Simulation summary

Hf(OiPr)4 adsorbed on amorphous SiO2 with 2.1 OSiMe3 and 2.1 OH per nm² (coverage 0.69 × 10¹⁴ cm⁻², molecular state) was studied in r2SCAN+rVV10 (remark: not checked against measurements; one small patch, and a learned potential made the glass; counts from the monomer, though the vapour can be largely dimers; the surface is metastable, as it has a lower form; at best metastable, as a reacted form is lower in r2SCAN+rVV10), where its adsorption energy, negative when adsorption is favourable equals -1.11 eV. MeOH adsorbed on amorphous Al2O3 with 7.2 OH per nm² (coverage 0.90 per nm², intact) was studied in RPA@PBEsol//r2SCAN+rVV10 (remark: not checked against measurements; one small patch, and a learned potential made the glass; the surface is metastable, as it has a lower form), where its adsorption energy, negative when adsorption is favourable equals -0.96 eV. Within rev-vdW-DF2//r2SCAN+rVV10, AlMe3 adsorbed on Si(100)-(2×1), with one Cl on each dimer atom (coverage 0.85 per nm², intact) (remark: not checked against measurements; counts from the monomer, though the vapour can be largely dimers; at best metastable, as a reacted form is lower in r2SCAN+rVV10) is found to have an adsorption energy, negative when adsorption is favourable of -0.34 eV. ZrCp(NMe2)3 adsorbed on bare monoclinic HfO2(-111) (coverage 0.76 × 10¹⁴ cm⁻², molecular state) was studied in RPBE-D3//r2SCAN+rVV10 (remark: not checked against measurements), where its adsorption energy, negative when adsorption is favourable equals -2.29 eV.